First-principles data

Compound  Symmetry  Functional  Volume at 100 K by SCPH in a potential corrected to r2SCAN [Å³ per atom]  Anharmonicity σ at 100 K by SCPH in a potential corrected to r2SCAN
PrCd2  P6/mmm, #191  self-consistent phonons (a learned potential corrected by r2SCAN, on DFT's structure as the potential relaxed it when warm)  26.33  0.16